First-principles data

Compound  System  Functional  Remark  Barrier height to the tetragonal (t) phase [meV per formula unit]
polar orthorhombic (Pca21) Hf0.5Zr0.5O2 with Ba on 3.12% of the cation sites and compensating vacancies on 1.56% of the O sites  film orientation (111), biaxial strain -2%, one Zr16Hf15BaO63 SQS, switching path: uniform, via tetragonal  r2SCAN+rVV10  not checked against measurements; the tetragonal structure is distorted; the reversed state isn't stable  37.1